{"formula": "Cu2Au", "sg": "Pnma", "xc": "DFT (r2SCAN)", "calculated energy band gap [eV]": 0.0}
{"formula": "Sm4Mn2Sb3O4", "sg": "I4/mmm", "xc": "DFT (r2SCAN)", "calculated density [g cm⁻³]": 7.08, "decomposition energy (negative if stable) [meV/atom]": 11, "density of states at the Fermi level [per eV per atom]": 0.15}
{"formula": "K3CuAu2Bi2", "sg": "C2/m", "xc": "r2SCAN+rVV10", "calculated density [g cm⁻³]": 7.05, "decomposition energy (negative if stable) [meV/atom]": 50, "E_coh [eV per atom]": 2.79}
{"formula": "SrZnAsH", "sg": "P3m1", "xc": "a calculation of effective masses (r2SCAN on HSE06's structure, without spin-orbit coupling)", "lowest hole effective mass in any crystal direction [m0]": 0.47, "maximum eigenvalue of the hole effective-mass tensor [m0]": 0.69, "valence-band DOS effective mass [m0]": 0.49, "energy separation to the next band at the valence band maximum [eV]": 0.21, "minimum VB1–VB2 splitting over states near the VBM [eV]": 0.14}
{"formula": "CsHg2", "sg": "Imma", "xc": "r2SCAN+rVV10", "width of the hyperbolic energy window [eV]": 0.00, "chroma √(a*² + b*²)": 14, "L*": 59, "color coordinate a*": -5, "color coordinate b*": -13, "lowest of the three principal plasma energies [eV]": 2.50}
{"formula": "Ac2GeTe7", "sg": "Cmm2", "xc": "vdW-DF3-opt2", "ΔEf [eV per atom]": -0.9}
{"formula": "SrMg", "sg": "Pm-3m", "xc": "DFT-PBEsol", "logarithmic average phonon frequency ω_log [meV]": 10.6, "λ⟨ω²⟩ [meV²]": 58}
{"formula": "zircon-type lutetium orthovanadate", "xc": "DFT (r2SCAN)", "ε_inf": 4.14, "frequency of the lowest-lying optical mode [cm-1]": 97, "highest zone-centre vibrational frequency including the LO shift [cm-1]": 972, "spectral width with ε′ < 0 between 770 and 1250 cm⁻¹ [cm-1]": 116}